DFT results

| Compound | Symmetry | Case | Theory | Remark | Result | lab value |
|---|---|---|---|---|---|---|
| GaInS2 | #160 | - | PBE+D3(BJ) | - | formation energy per atom -0.62 eV per atom | - |
| Ba3MnO6Sc | #15 | - | PBE+U | - | formation energy per atom -3.03 eV per atom | - |
| Ir3O8 | #65 | - | r2SCAN | - | D(E) averaged from about 0.4 eV below to about 0.4 eV above EF 0.692 states/eV per atom | - |
| zinc blende GeSi | - | - | optB88-vdW | - | theoretical bandgap 0.67 eV | Si0.5Ge0.5 (alloy, amorphous): optical gap = 1.45 eV (film, hydrogenated a-Si,Ge:H, about 50 at.% Ge, glow discharge, Tauc plot) |
| Ga2InO6Y | #146 | - | MACE-MPA-0 (machine-learned potential) | - | bulk elastic modulus 163 GPa | - |
| Hf3Nb3SnSb | R3 | - | PBE | - | volume 20.4 Å^3/atom | - |
| Br6CrFe | - | nanosheet | PBE | - | largest on-site spin moment 3.742 Bohr magnetons | - |
| CrMo2Sc | #10 | -1% (100) biaxial strain | MACE-MPA-0 (machine-learned potential) | - | volume 15.5 Å^3/atom | - |
| HfMnV | #74 | - | PBEsol | - | D(E) averaged from about 0.2 eV below to about 0.2 eV above EF 0.673 states/eV per atom | - |
| O9Pb3Ti2Zr | #99 | - | PBE | doubtful: it includes the strain energy of another functional's geometry | formation energy per atom -2.34 eV per atom | - |
| MgS4Te2Zn5 | #156 | +4.5% (0001) biaxial strain | PBE | - | theoretical bandgap 0.51 eV | - |
| SnF2 | Fm-3m | on the lattice of PbF2 | GW (G₀W₀@PBE) | - | theoretical lowest direct bandgap 5.101 eV | - |